Formula & Symmetry & Functional & NN In–Br separation [angstrom] & NN K–Br separation [angstrom] & NN Cs–Br separation [angstrom] \\
\hline
ordered Cs₁.₅K₀.₅InBr₃ & C2/m & r²SCAN+rVV10 & 2.98 & 3.17 & 3.44 \\